crystal	space group	functional	DD-r²SCANH direct–fundamental gap difference Eg,dir − Eg [eV]
ordered Mg₀.₅Cd₀.₅GeP₂	I-4	DD-r2SCANH with spin-orbit coupling	0.01
ordered Mg₀.₆Cd₀.₄Te	R3m	DD-r2SCANH with spin-orbit coupling	0.00
pyrite-type magnesium ditelluride	-	DD-r2SCANH with spin-orbit coupling	0.00
Hf₂TiO₆	P2₁/c	DD-r2SCANH with spin-orbit coupling	0.04
beta-strontium imide	-	DD-r2SCANH with spin-orbit coupling	0.03
silver bismuth tungstate	C2/m	DD-r2SCANH with spin-orbit coupling	0.13
Ga2Si3O9	P63/mcm	DD-r2SCANH with spin-orbit coupling	0.00
Ag₃Sc(PO₄)₂	C2/m	DD-r2SCANH with spin-orbit coupling	0.17
layered monoclinic germanium(IV) selenide	-	DD-r2SCANH with spin-orbit coupling	0.00
LuOI	P4/nmm	DD-r2SCANH with spin-orbit coupling	0.22
KTl(CN)4	I41/a	DD-r2SCANH with spin-orbit coupling	0.13
ordered CdGeAs₁.₅P₀.₅	C2	DD-r2SCANH with spin-orbit coupling	0.00
barium zinc oxysulfide	Cmcm	DD-r2SCANH with spin-orbit coupling	0.49
CaBe₂P₂	P-3m1	DD-r2SCANH	0.78
LSO (lutetium monosilicate)	-	DD-r2SCANH with spin-orbit coupling	0.00
CuAu-I In₀.₅Al₀.₅As	-	DD-r2SCANH with spin-orbit coupling	0.00
K₂GeAs₂	Ibam	DD-r2SCANH with spin-orbit coupling	0.10
BaPb(BO3)2	R-3	DD-r2SCANH with spin-orbit coupling	0.57
AgC4N3	Ima2	DD-r2SCANH with spin-orbit coupling	0.08
SrGeSe₂	P2₁/c	DD-r2SCANH with spin-orbit coupling	0.04
Ge₂ON₂	Cmc2₁	DD-r2SCANH with spin-orbit coupling	0.13
Li₃Bi₃Si₂O₁₀	Pc	DD-r2SCANH with spin-orbit coupling	0.10
eulytite (bismuth orthosilicate)	-	DD-r2SCANH with spin-orbit coupling	0.07
ZrTi₂O₆	P4₂/mnm	DD-r2SCANH with spin-orbit coupling	0.09
tribarium silicate	I4/mcm	DD-r2SCANH with spin-orbit coupling	0.03
CNSOF₅	Pnma	DD-r2SCANH	0.00
Ag₂SiS₃	P2₁/c	DD-r2SCANH with spin-orbit coupling	0.20
ordered AgAlTe₁.₅Se₀.₅	C2	DD-r2SCANH with spin-orbit coupling	0.00
Bi₇Ta₃O₁₈	P1	DD-r2SCANH with spin-orbit coupling	0.16
kyanite (Al₂SiO₅)	-	DD-r2SCANH	0.12
Bi12GeO20	I23	DD-r2SCANH with spin-orbit coupling	0.27
Sr₃As₄	Fdd2	DD-r2SCANH with spin-orbit coupling	0.27